Computed values

r2SCAN meta-GGA run on S in place of Si at the interface of NiSi2(001) on Si(001), 1.69×10¹⁴ per cm² (remark: a lone dopant may differ; an idealized interface; this method failed its lab check) finished: site energy when replacing silicon in the second atomic layer of NiSi2, with the main interface site taken as zero = 0.00 eV, dopant energy on the Si sublattice deep inside NiSi2, relative to the primary interface site = 0.64 eV
r2SCAN meta-GGA run on MoSi2(110)/Si(001) interface with interstitial Cl, 1.12×10¹⁴ per cm² (remark: another sort of site lies lower; an idealized interface; this method failed its lab check) finished: ΔE (main interface site → interstitial site in Si interior) = 2.37 eV, interstitial site energy at the interface, referenced to the main interface site = 0.00 eV, ΔE(X_Si, interface) vs. main interface site = -0.36 eV, relative energy of an interstitial in the bulk of MoSi2 (main interface site as zero) = 7.89 eV, dopant energy on the Si sublattice deep inside MoSi2, relative to the primary interface site = 3.74 eV
HSE06 hybrid DFT run on carbon replacing germanium at the interface between NiGe(001) and Ge(001), 1.03×10¹⁴ per cm² (remark: another sort of site lies lower; the contact is strongly strained; an idealized interface; the same calculation in r2SCAN failed its lab check) finished: energy difference ΔE for Ge-site substitution in bulk-like Ge, measured from the main interface site = 0.72 eV, relative energy (Ge site in the 3rd Ge atomic layer vs. main interface site) = 0.15 eV, relative energy (Ge site in the 2nd Ge atomic layer vs. main interface site) = 0.01 eV, relative energy when substituting for Ge in the first Ge atomic layer (main interface site = 0) = 0.00 eV, interstitial site energy at the interface, referenced to the main interface site = -0.60 eV, dopant energy on the Ge sublattice deep inside NiGe, relative to the primary interface site = 1.62 eV
HSE06 hybrid DFT run on Pt(001)/GaAs(001) contact with an interfacial H interstitial, 1.56×10¹⁴ per cm² (remark: an idealized interface; the same calculation in r2SCAN failed its lab check on Si and Ge) finished: relative energy of an interstitial in the bulk of GaAs (main interface site as zero) = 2.05 eV, interstitial site energy at the interface, referenced to the main interface site = 0.00 eV, ΔE (main interface site → interstitial site in Pt interior) = 0.56 eV
HSE06 hybrid DFT run on B in place of Ge or Si at the interface of Ti5Si3(0001) on Si0.5Ge0.5(111), 1.88×10¹⁴ per cm² (remark: another sort of site lies lower; the contact is strongly strained; an idealized interface; the same calculation in r2SCAN failed its lab check) finished: dopant energy on the Si sublattice deep inside Si0.5Ge0.5, relative to the primary interface site = 1.50 eV, relative energy ΔE at the substitutional Si site in the third atomic layer of Si0.5Ge0.5 (main interface site taken as zero) = 0.83 eV, site energy when replacing silicon in the second atomic layer of Ti5Si3, with the main interface site taken as zero = 0.00 eV, dopant energy on the Si sublattice deep inside Ti5Si3, relative to the primary interface site = 2.30 eV
r2SCAN meta-GGA run on selenium impurity on the arsenic site at the Al(001)/GaAs(001) interface, arsenic-terminated, 1.56×10¹⁴ per cm² (remark: an idealized interface; this method failed its lab check on Si and Ge) finished: dopant energy on the As sublattice deep inside GaAs, relative to the primary interface site = 0.95 eV, E(As site, 7th GaAs atomic layer) − E(main interface site) = 0.76 eV, relative energy ΔE at the substitutional As site in the third atomic layer of GaAs (main interface site taken as zero) = 0.33 eV, energy with respect to the main interfacial site when replacing arsenic in the first atomic layer of GaAs = 0.00 eV
r2SCAN meta-GGA run on Se in place of Si at the interface of Er3Si5(0001) on Si(111), 1.3×10¹⁴ per cm² (remark: a lone dopant may differ; an idealized interface; this method failed its lab check) finished: energy difference ΔE for Si-site substitution in bulk-like Si, measured from the main interface site = 1.73 eV, relative energy ΔE (Si site, Si atomic layer 6, main interface site = 0) = 1.71 eV, relative energy (Si site in the 3rd Si atomic layer vs. main interface site) = 1.61 eV, relative energy when substituting for Si in the first Si atomic layer (main interface site = 0) = 0.62 eV, site energy when replacing silicon in the second atomic layer of Er3Si5, with the main interface site taken as zero = 0.00 eV, dopant energy on the Si sublattice deep inside Er3Si5, relative to the primary interface site = -0.87 eV
r2SCAN meta-GGA run on TiSi(001)/Si(111) interface with interstitial H, 1.95×10¹⁴ per cm² (remark: the contact is strongly strained; an idealized interface; this method failed its lab check) finished: ΔE (main interface site → interstitial site in Si interior) = 1.36 eV, interstitial site energy at the interface, referenced to the main interface site = 0.00 eV, relative energy of an interstitial in the bulk of TiSi (main interface site as zero) = -0.01 eV
r2SCAN meta-GGA run on substitutional C at the Al(001)/Ge(001) interface, on the Ge site, 1.55×10¹⁴ per cm² (remark: another sort of site lies lower; an idealized interface; this method failed its lab check) finished: interstitial site energy at the interface, referenced to the main interface site = -0.83 eV, ΔE (main interface site → interstitial site in Al interior) = -0.20 eV
r2SCAN meta-GGA run on C replacing Si at the interface between C49-TiSi2(010) and Si(001), 1.69×10¹⁴ per cm² (remark: another sort of site lies lower; the contact is strongly strained; a lone dopant may differ; an idealized interface; this method failed its lab check) finished: E(X_Si, first atomic layer of C49-TiSi2) − E(X, main interface site) = 0.00 eV, substitutional impurity energy on the Si site in bulk C49-TiSi2, relative to the main interface site = 0.68 eV
HSE06 hybrid DFT run on Cl as an interstitial at the interface of SiO2 on Si0.5Ge0.5(001), 1.62×10¹⁴ per cm² (remark: a nearly equal site gives another shift; energies inside the insulator are largely the cost of charging the slab; an idealized interface; this method failed its lab check) finished: relative energy of an interstitial in the bulk of Si0.5Ge0.5 (main interface site as zero) = 2.21 eV, interstitial site energy at the interface, referenced to the main interface site = 0.00 eV
HSE06 hybrid DFT run on substitutional C on the Si site at the WSi2(110)/Si(111) interface, 1.95×10¹⁴ per cm² (remark: the contact is strongly strained; a lone dopant may differ; an idealized interface; the same calculation in r2SCAN failed its lab check) finished: energy difference ΔE for Si-site substitution in bulk-like Si, measured from the main interface site = 1.07 eV, relative energy (Si site in the 3rd Si atomic layer vs. main interface site) = 0.90 eV, relative energy (Si site in the 2nd Si atomic layer vs. main interface site) = 0.00 eV, dopant energy on the Si sublattice deep inside WSi2, relative to the primary interface site = 3.09 eV
HSE06 hybrid DFT run on substitutional C on the Si site at the HfSi2(010)/Si(001) interface, 1.69×10¹⁴ per cm² (remark: another sort of site lies lower; the contact is strongly strained; a lone dopant may differ; an idealized interface; the same calculation in r2SCAN failed its lab check) finished: energy difference ΔE for Si-site substitution in bulk-like Si, measured from the main interface site = 0.32 eV, relative energy (Si site in the 3rd Si atomic layer vs. main interface site) = 0.27 eV, relative energy when substituting for Si in the first Si atomic layer (main interface site = 0) = 0.00 eV, interstitial site energy at the interface, referenced to the main interface site = -0.25 eV, dopant energy on the Si sublattice deep inside HfSi2, relative to the primary interface site = 1.34 eV
HSE06 hybrid DFT run on zirconium substitution for nickel at the NiSi2(110)/Si(110) interface, 1.59×10¹⁴ per cm² (remark: another sort of site lies lower; an idealized interface; the same calculation in r2SCAN failed its lab check) finished: energy with respect to the main interfacial site when replacing nickel in the first atomic layer of NiSi2 = 0.00 eV, energy with respect to the main interfacial site when replacing silicon in the first atomic layer of NiSi2 = -1.34 eV, dopant energy on the Ni sublattice deep inside NiSi2, relative to the primary interface site = 1.19 eV
HSE06 hybrid DFT run on Cl as an interstitial at the interface of GeO2 on Ge(001), 1.55×10¹⁴ per cm² (remark: another sort of site lies lower; a nearly equal site gives another shift; energies inside the oxide are probably several eV too high; an idealized interface; this method failed its lab check) finished: ΔE (main interface site → interstitial site in Ge interior) = 1.76 eV, ΔE(X_O, interface) vs. main interface site = -0.31 eV, interstitial site energy at the interface, referenced to the main interface site = -0.02 eV, relative energy of an interstitial in the bulk of GeO2 (main interface site as zero) = 1.04 eV
r2SCAN meta-GGA run on interstitial chlorine atom at the interface of In0.5Ga0.5P grown on (001)-oriented GaAs, 1.56×10¹⁴ per cm² finished: relative energy of an interstitial in the bulk of GaAs (main interface site as zero) = 0.48 eV, interstitial site energy at the interface, referenced to the main interface site = 0.00 eV, relative energy of an interstitial in the bulk of In0.5Ga0.5P (main interface site as zero) = -0.10 eV
HSE06 hybrid DFT run on HfSi2(010)/Si(001) interface with interstitial Cl, 1.69×10¹⁴ per cm² (remark: another sort of site lies lower; the contact is strongly strained; a lone dopant may differ; an idealized interface; the same calculation in r2SCAN failed its lab check) finished: ΔE (main interface site → interstitial site in Si interior) = 2.81 eV, interstitial site energy at the interface, referenced to the main interface site = 0.00 eV, site energy when replacing silicon in the second atomic layer of HfSi2, with the main interface site taken as zero = -0.13 eV, relative energy of an interstitial in the bulk of HfSi2 (main interface site as zero) = 1.86 eV
r2SCAN meta-GGA run on substitutional B on the Si site at the GaP/Si(001) interface, 1.69×10¹⁴ per cm² finished: energy difference ΔE for Si-site substitution in bulk-like Si, measured from the main interface site = 0.24 eV, energy at the substitutional site in the seventh Si atomic layer relative to the main interface site = 0.21 eV, relative energy (Si site in the 3rd Si atomic layer vs. main interface site) = 0.16 eV, relative energy (Si site in the 2nd Si atomic layer vs. main interface site) = 0.00 eV, relative energy when substituting for Si in the first Si atomic layer (main interface site = 0) = 0.20 eV
HSE06 hybrid DFT run on Ge in place of Si at the interface of NiSi2(111) on Si(111), type A, 1.95×10¹⁴ per cm² (remark: an idealized interface; the same calculation in r2SCAN failed its lab check) finished: energy difference ΔE for Si-site substitution in bulk-like Si, measured from the main interface site = 0.01 eV, relative energy (Si site in the 3rd Si atomic layer vs. main interface site) = 0.01 eV, relative energy (Si site in the 2nd Si atomic layer vs. main interface site) = 0.00 eV, dopant energy on the Si sublattice deep inside NiSi2, relative to the primary interface site = 0.39 eV
HSE06 hybrid DFT run on N in place of Si at the interface of SiO2 on Si(110), abrupt model, 1.59×10¹⁴ per cm² (remark: another sort of site lies lower; energies inside the oxide are probably several eV too high; an idealized interface; this method failed its lab check) finished: energy difference ΔE for Si-site substitution in bulk-like Si, measured from the main interface site = 2.28 eV, relative energy when substituting for Si in the first Si atomic layer (main interface site = 0) = 0.00 eV, dopant energy on the Si sublattice deep inside SiO2, relative to the primary interface site = 12.87 eV
HSE06 hybrid DFT run on N substituting for Si at the type-A NiSi2(111)/Si(111) interface, 1.95×10¹⁴ per cm² (remark: another sort of site lies lower; an idealized interface; the same calculation in r2SCAN failed its lab check) finished: energy difference ΔE for Si-site substitution in bulk-like Si, measured from the main interface site = 0.87 eV, relative energy (Si site in the 3rd Si atomic layer vs. main interface site) = 0.87 eV, relative energy (Si site in the 2nd Si atomic layer vs. main interface site) = 0.00 eV, interstitial site energy at the interface, referenced to the main interface site = -0.36 eV, dopant energy on the Si sublattice deep inside NiSi2, relative to the primary interface site = 1.27 eV
HSE06 hybrid DFT run on As in place of Ge or Si at the interface of PtSi(110) on Si0.5Ge0.5(111), 1.25×10¹⁴ per cm² (remark: a nearly equal site gives another shift; a lone dopant may differ; an idealized interface; the same calculation in r2SCAN failed its lab check) finished: dopant energy on the Ge sublattice deep inside Si0.5Ge0.5, relative to the primary interface site = 0.93 eV, relative energy ΔE at the substitutional Ge site in the third atomic layer of Si0.5Ge0.5 (main interface site taken as zero) = 0.29 eV, energy with respect to the main interfacial site when replacing germanium in the first atomic layer of Si0.5Ge0.5 = -0.02 eV, energy with respect to the main interfacial site when replacing silicon in the first atomic layer of PtSi = 0.00 eV, dopant energy on the Si sublattice deep inside PtSi, relative to the primary interface site = 1.75 eV
r2SCAN meta-GGA run on CoSi2(001)/Si(001) interface with 1/2 ML of Co and C substituted for Si, 1.69×10¹⁴ per cm² (remark: another sort of site lies lower; the contact is strongly strained; a lone dopant may differ; an idealized interface; this method failed its lab check) finished: energy difference ΔE for Si-site substitution in bulk-like Si, measured from the main interface site = 0.14 eV, energy at the substitutional site in the seventh Si atomic layer relative to the main interface site = 0.08 eV, relative energy (Si site in the 3rd Si atomic layer vs. main interface site) = 0.08 eV, relative energy (Si site in the 2nd Si atomic layer vs. main interface site) = 0.00 eV, relative energy when substituting for Si in the first Si atomic layer (main interface site = 0) = 0.19 eV, interstitial site energy at the interface, referenced to the main interface site = -0.10 eV
r2SCAN meta-GGA run on Bi in place of Si at the interface of WSi2(110) on Si(001), 1.12×10¹⁴ per cm² (remark: an idealized interface; this method failed its lab check) finished: energy difference ΔE for Si-site substitution in bulk-like Si, measured from the main interface site = 0.93 eV, energy at the substitutional site in the seventh Si atomic layer relative to the main interface site = 0.76 eV, relative energy (Si site in the 3rd Si atomic layer vs. main interface site) = 0.30 eV, relative energy (Si site in the 2nd Si atomic layer vs. main interface site) = 0.02 eV, relative energy when substituting for Si in the first Si atomic layer (main interface site = 0) = 0.00 eV, dopant energy on the Si sublattice deep inside WSi2, relative to the primary interface site = 3.76 eV